Calculated properties

According to r2SCAN on r2SCAN+rVV10 geometries, a Cl atom (bonded to W; Cl-W 2.35 Å) of intact adsorbed WCl6 on clean (111) surface of iridium (adsorbed at a surface density of 0.98 × 10¹⁴ per cm²) (remark: at best metastable, as a reacted form is lower; a charge-transfer final state, so the main line may lie higher) has a Bader charge of Cl (with the core hole, counting its charge) of 0.03 e and an adsorbate's gain of Bader electrons with the core hole (which overstates the charge transfer) of 0.92.

According to r2SCAN+rVV10, the reaction O-Hf(C5H5)(NMe2)2* + H2O → O-Hf(C5H5)(NMe2)(OH)* + HNMe2 (co-reactant's ligand exchange; following O-H* + HfCp(NMe2)3 → O-Hf(C5H5)(NMe2)2* + HNMe2; the grafted Hf is bonded to one O of the surface) on non-crystalline Ta$_{2}$O$_{5}$ with 4.7 surface OH per nm² (surface supercell of 1.27 nm²) (remark: this method missed its lab check on barriers; a higher saddle may lie on the way; a lower path may exist; one patch of a glass that a learned potential made; other bonds change too; the barrier may be largely the molecule's release from another site; the starting surface has a lower form) has a reverse barrier (from the adsorbed products) of 0.97 eV.

At the r2SCAN molecular dynamics level, one impact of a neutral 15 eV Ar atom on reconstructed F-terminated a-Al$_{2}$O$_{3}$ surface (impinging along the normal, aimed 0.1 Å from the highest Al, with the line 0.84 Å from an F atom 1.3 Å over the top and 0.10 Å from an Al atom in the top level, surface at 0 K) (remark: not checked against measurements; one trajectory, not a mean; a learned potential made the glass) shows a kinetic energy of the reflected Ar of 0.84 eV, a share of its energy that the reflected Ar keeps of 5.6 %, an exit angle of the reflected Ar (from the normal) of 40 degrees and a scattering angle of the reflected Ar (from its incident direction) of 140 degrees.

At the binary-encounter-Bethe (BEB) theory on G0W0 levels//ωB97X-D3(BJ) level, gaseous Ru(CO)(N2) (name: carbonyl(dinitrogen)ruthenium) (remark: not checked against measurements) shows a total electron-impact ionization cross section at 8 eV of 0.116 Å², a total electron-impact ionization cross section at 10 eV of 1.14 Å², a total electron-impact ionization cross section at 12 eV of 2.25 Å², a total electron-impact ionization cross section at 15 eV of 3.66 Å², a total electron-impact ionization cross section at 20 eV of 6.18 Å² and a total electron-impact ionization cross section at 30 eV of 9.88 Å².

According to r2SCAN+rVV10, a loss peak (mostly the N-H stretch of weakly hydrogen-bonded NH bonded to two Si) in the infrared difference spectrum (after less before, reacting groups only, field normal to the surface, 20 cm-1 line width) of the step N-H* + SiCl4 → N-SiCl3* + HCl on β-Si$_{3}$N$_{4}$(0001) functionalized with NH$_{2}$ at 6.0/nm² and NH at 6.0/nm² (simulation cell of 1.5 nm²) (remark: such values missed their lab check in r2SCAN+rVV10; the product may have lower forms) has a harmonic wavenumber of 3395 cm-1.

According to r2SCAN+rVV10, Nb substituting for W next to C substituting for S in free-standing single-layer 2H-WS$_{2}$ (remark: such values missed their lab check) has a transition level above valence band (+1/0) of -0.20 eV, a transition level below conduction band (+1/0) of 2.18 eV, a transition level relative to the vacuum level (+1/0) of -6.16 eV, a transition level above valence band (0/-1) of 0.69 eV, a transition level below conduction band (0/-1) of 1.29 eV and a transition level relative to the vacuum level (0/-1) of -5.27 eV.

According to r2SCAN+rVV10//rev-vdW-DF2, the reaction CH3CCHC(CH2)O* → CH2C(O)CHC* + CH3* on Al-terminated Ni2Al3(10-11) (remark: the same calculation in rev-vdW-DF2 missed its lab check) has an activation barrier from the adsorbed reactant of 0.99 eV.

According to r²SCAN, an O atom (bonded to 1 In, 1 Ga and 1 Zn; 2.65 Å from the defect) at interstitial H (charge +1; as a hydroxyl; nearest metals Zn at 2.3 Å, Ga at 2.6 Å, Ga at 2.7 Å, In at 2.9 Å and Zn at 2.9 Å) in a-In–Ga–Zn–O with cation ratio In:Ga:Zn = 1:1:4 (remark: such values missed their lab check; a learned potential made the glass) has a quadrupole coupling C_Q of ¹⁷O of 4.61 MHz and a field-gradient asymmetry η of 0.43.

According to rev-vdW-DF2, the SiH$_{2}$CH$_{3}$ adsorbate on a tetragonal WSi$_{2}$(112) slab with Si termination and a pre-existing Si adlayer of 14.5 atoms/nm² (A = 1.24 nm²) (remark: this method missed its lab check on clean surfaces; the search may have missed a lower arrangement of the layer) has a formation energy (against CH4(g), SiH4(g) and H2(g)) of -0.72 eV.

At the LDA level, a bilayer of SnSSe (S-Sn-Se from the bottom) sliding from AbC AbC to AbC BcA stacking (site order: bottom to top, uppercase = anion) (remark: not checked against measurements; the LDA lacks long-range dispersion) shows an interlayer binding energy (in AbC AbC stacking) of 12.44 meV/Å².

At the RPBE//rev-vdW-DF2 level, CH3 adsorbed on Si-terminated CoSi2(111) precovered with 3.4 acac per nm² (1.49 nm² cell, acac: acetylacetonate) (remark: the same calculation in rev-vdW-DF2 missed its lab check on clean surfaces; the surface itself rearranges; the layer rearranges into a higher form than its reference, and a lower one may exist; the layer has a lower arrangement that the search missed) shows an adsorption energy (negative if bound) of -1.81 eV.

At the HSE06 ΔSCF on r2SCAN+rVV10 geometries level, a Cl atom (bonded to Al, and to Hf of the surface; one of 2 alike) of intact adsorbed AlCl3 on amorphous HfO$_{2}$ with 6.7 F atoms/nm² (adsorbed at a surface density of 0.84 × 10¹⁴ per cm²) (remark: its lab check passed, but had no case like this; one small patch, and a learned potential made the glass; the surface is metastable, as it has a lower form) shows a core-level Cl 2p3/2 binding energy (from the vacuum level of the adsorbate-free surface, calibrated to one measured line) of 205.95 eV.